formula & symmetry & system & theory & remark & formation energy per atom [eV per atom] & measured \\
\hline
K2LaScNb4O12 & I4/mmm, tetragonal & - & SevenNet-0 (machine-learned potential) & - & -2.57 & - \\
Ge2Bi2SeTe4 & Cm & - & PBEsol & - & -0.11 & - \\
Pb3Zr2TiO9 & Pm, monoclinic & - & MACE-MPA-0 (machine-learned potential) & - & -2.54 & - \\
Y2GeSiO7 & Cm, monoclinic & - & SevenNet-0+D3(BJ) (machine-learned potential) & - & -3.01 & - \\
Ga4Al3InP8 & Pm, monoclinic & - & MACE-MPA-0 (machine-learned potential) & - & -0.47 & - \\
Fe2PBr & P4mm, tetragonal & - & LDA & doubtful: it includes the strain energy of another functional's geometry & -0.11 & - \\
yttrium orthoaluminate (YAlO3) & R-3c, rhombohedral & - & PW91 & - & -3.35 & YAlO3 (perovskite, Pnma): formation enthalpy -1813.4 kJ/mol (298 K) \\
BaAg2O2 & I41/amd & - & PBEsol & - & -1.14 & - \\
NbSe2 & P63/mmc & - & PBE & doubtful: it includes the strain energy of another functional's geometry & -0.82 & - \\
Sb2Se2S & - & sheet & PBEsol & - & -0.22 & - \\
Ge3BrI5 & P3m1, trigonal & - & rVV10 & - & -0.74 & - \\
Li4H3ZnN3 & Imm2, orthorhombic & - & revPBE & doubtful: it includes the strain energy of another functional's geometry & -0.31 & - \\